Compound, Symmetry, Functional, Result
monoclinic C17H18O4, Cc, r2SCAN+rVV10, electron effective mass along b 1.0 m₀; m_e*[001] 8.0 m₀
orthorhombic Zn2NiZr, Pmmn, r2SCAN, "L* (CIELAB colour) 77; a* coordinate in CIELAB color space -2; colour coordinate b* 6; CIE 1976 a,b chroma 6"